Calculated properties

r²SCAN run on NdScSi (I4/mmm) finished: interband ε2 (0.5 eV) = 18, interband ε2 (0.75 eV) = 18, interband ε2 (1 eV) = 19, interband ε2 (1.25 eV) = 16, interband ε2 (1.5 eV) = 21, interband ε2 (2 eV) = 17
r²SCAN run on La4Pd (I4/m) finished: interband ε2 (0.5 eV) = 76, interband ε2 (0.75 eV) = 53, interband ε2 (1 eV) = 41, interband ε2 (1.25 eV) = 36, interband ε2 (1.5 eV) = 33, interband ε2 (2 eV) = 21
r²SCAN run on La2Ir3AuSn4 (P-4m2) finished: interband ε2 (0.5 eV) = 71, interband ε2 (0.75 eV) = 53, interband ε2 (1 eV) = 33, interband ε2 (1.25 eV) = 25, interband ε2 (1.5 eV) = 14, interband ε2 (2 eV) = 13
r²SCAN run on Sr2NiZn3Ga4 (P-4m2) finished: interband ε2 (0.5 eV) = 77, interband ε2 (0.75 eV) = 36, interband ε2 (1 eV) = 25, interband ε2 (1.25 eV) = 22, interband ε2 (1.5 eV) = 27, interband ε2 (2 eV) = 12
r²SCAN run on Y3Zn8 (Immm) finished: interband ε2 (3 eV) = 8.1, interband ε2 (5 eV) = 8.4
r²SCAN run on BaRhAl (Pnma) finished: interband ε2 (0.5 eV) = 50, interband ε2 (0.75 eV) = 38, interband ε2 (1 eV) = 28, interband ε2 (1.25 eV) = 26, interband ε2 (1.5 eV) = 17, interband ε2 (2 eV) = 17
r²SCAN run on Zr2Ru5B2Sb (P4/mbm) finished: interband ε2 (0.5 eV) = 14, interband ε2 (0.75 eV) = 11, interband ε2 (1 eV) = 14, interband ε2 (1.25 eV) = 14, interband ε2 (1.5 eV) = 16, interband ε2 (2 eV) = 22
r²SCAN run on TaPt6Cu5 (Cmmm) finished: interband ε2 (0.5 eV) = 79, interband ε2 (0.75 eV) = 45, interband ε2 (1 eV) = 40, interband ε2 (1.25 eV) = 31, interband ε2 (1.5 eV) = 30, interband ε2 (2 eV) = 25